{"formula": "wurtzite-stannite Cu2MgSiS4", "case": "H in an interstitial position (H_i)", "xc": "the study of a defect (r2SCAN+rVV10, against HSE06's band edges)", "mid-gap defect formation energy in the most favourable chemical-potential limit [eV]": 1.71}
{"formula": "ScSe2", "sg": "C2/m", "case": "interstitial Co", "xc": "the study of a defect (r2SCAN, against HSE06's band edges)", "mid-gap defect formation energy in the most favourable chemical-potential limit [eV]": 1.00, "midgap interstitial formation energy E_form relative to the elemental phase [eV]": -0.01}
{"formula": "Ag2CdSiSe3S", "sg": "Cm", "case": "Cu replacing Cd (CuCd)", "xc": "the study of a defect (r2SCAN+rVV10, against HSE06's band edges, with one trapped carrier's self-interaction removed)", "mid-gap defect formation energy in the most favourable chemical-potential limit [eV]": 0.13, "ΔH_f of the defect at E_F = E_VBM + E_g/2 on its energetically preferred site, in its most favorable growth limit [eV]": 0.13}
{"formula": "wurtzite InSb", "case": "Al replacing In (AlIn)", "xc": "the study of a defect (r2SCAN+rVV10, against HSE06's band edges)", "mid-gap defect formation energy in the most favourable chemical-potential limit [eV]": 0.14}
{"formula": "hexagonal ZnTiO3", "case": "Co in an interstitial position (Co_i)", "xc": "the study of a defect (r2SCAN, against HSE06's band edges)", "mid-gap defect formation energy in the most favourable chemical-potential limit [eV]": 0.50, "midgap interstitial formation energy E_form relative to the elemental phase [eV]": 0.50}
{"formula": "In4GeS4", "sg": "Pa-3", "case": "interstitial Be", "xc": "the study of a defect (r2SCAN, against HSE06's band edges)", "mid-gap defect formation energy in the most favourable chemical-potential limit [eV]": 0.79, "midgap interstitial formation energy E_form relative to the elemental phase [eV]": -0.21}
{"formula": "zincblende MgTe", "case": "In replacing Mg (InMg)", "xc": "the study of a defect (r2SCAN+rVV10, against HSE06's band edges)", "mid-gap defect formation energy in the most favourable chemical-potential limit [eV]": 0.35}
{"formula": "Ag3Cu3P2S8", "sg": "P1", "case": "Co in an interstitial position (Co_i)", "xc": "the study of a defect (r2SCAN, against HSE06's band edges)", "mid-gap defect formation energy in the most favourable chemical-potential limit [eV]": 2.19, "midgap interstitial formation energy E_form relative to the elemental phase [eV]": 1.26}